First-principles data

* Pu2MnH6 (Fm-3m, no. 225): DFT-r2SCAN formation energy -0.46 eV atom⁻¹
* Ba6IrCu2 (Pnnm): DFT-r2SCAN formation energy -0.07 eV atom⁻¹
* BaRhAl4 (Pmma, no. 51): DFT-r2SCAN formation energy -0.58 eV atom⁻¹
* SrZnAl2 (Cmcm, no. 63): DFT-r2SCAN formation energy -0.26 eV atom⁻¹
* LiPdAu2O4 (C2/m, no. 12): DFT-r2SCAN formation energy -0.69 eV atom⁻¹
* NbCrPt2 (P4/mmm, no. 123): DFT-r2SCAN formation energy -0.51 eV atom⁻¹
* Zr2TiAs2 (P4/mbm, no. 127): DFT-r2SCAN formation energy -1.08 eV atom⁻¹
* KEuBeF6 (P21/m): DFT-r2SCAN formation energy -3.67 eV atom⁻¹
* MnPd14In (P4/mmm, no. 123): DFT-r2SCAN formation energy -0.22 eV atom⁻¹
* La2MgGe6 (C2/m, no. 12): DFT-r2SCAN formation energy -0.58 eV atom⁻¹
* Y2Rh2Ag (P4/mbm, no. 127): DFT-r2SCAN formation energy -0.66 eV atom⁻¹
* NaOsOCl4 (C2/m, no. 12): r2SCAN+rVV10 formation energy -1.21 eV atom⁻¹
* RbLiGaF6 (Imma): DFT-r2SCAN formation energy -2.64 eV atom⁻¹
* Sr(N3)F (P21/m, no. 11): DFT-r2SCAN formation energy -1.40 eV atom⁻¹
* KNaPtF6 (P312): DFT-r2SCAN formation energy -2.33 eV atom⁻¹
* V6RhSn (Pm-3, no. 200): DFT-r2SCAN formation energy -0.18 eV atom⁻¹
* Co2Ni8Zn (C2/m, no. 12): DFT-r2SCAN formation energy -0.04 eV atom⁻¹
* LaPt2Ge (Cmcm, no. 63): DFT-r2SCAN formation energy -1.09 eV atom⁻¹
* LaPdPt3B (P6/mmm, no. 191): DFT-r2SCAN formation energy -0.87 eV atom⁻¹
* C18H20N8O2Pt (P-1, no. 2): r2SCAN+rVV10 formation energy -0.12 eV atom⁻¹
* InIr4Te8 (F-43m, no. 216): r2SCAN+rVV10 formation energy -0.27 eV atom⁻¹
* Y3Pd3Ga (C2/m, no. 12): DFT-r2SCAN formation energy -0.89 eV atom⁻¹
* Rb3BP2 (C2/c): r2SCAN+rVV10 formation energy -0.54 eV atom⁻¹
* Ag2Cr2SbS6 (C2/m): DFT-r2SCAN formation energy -0.58 eV atom⁻¹